TaYCa2O6 (P2_1/c, no. 14) was studied in GGA-PBE, where its net magnetic moment equals 0.00 μB/atom. IrBa2 (P-3m1, no. 164) was studied in r2SCAN+rVV10, where its net magnetic moment equals 0.04 μB/atom. KLaSe2 (R-3m) was studied in r2SCAN+rVV10, where its net magnetic moment equals 0.00 μB/atom. Mn2SrP2 (P-3m1, no. 164) was studied in r2SCAN meta-GGA, where its net magnetic moment equals 0.00 μB/atom. ReMoN (P-6m2, no. 187) was studied in r2SCAN meta-GGA, where its net magnetic moment equals 0.00 μB/atom. WICl2 (Ama2) was studied in r2SCAN+U, where its net magnetic moment equals 0.00 μB/atom. Na4SiSe4 (I-42m) was studied in r2SCAN meta-GGA, where its net magnetic moment equals 0.00 μB/atom. monoclinic ScOF (P2_1/c, no. 14) was studied in r2SCAN meta-GGA, where its net magnetic moment equals 0.00 μB/atom. Within r2SCANh, CdRe2O8 (P-3m1) is found to have a net magnetic moment of 0.00 μB/atom. Mn4MoB2P (I4/mcm, no. 140) was studied in r2SCAN meta-GGA, where its net magnetic moment equals 1.21 μB/atom. Within r2SCAN+rVV10, GaCuTe2 (P-4m2, no. 115) is found to have a net magnetic moment of 0.00 μB/atom. Within r2SCAN meta-GGA, Zn17La2 (R-3m, no. 166) is found to have a net magnetic moment of 0.00 μB/atom.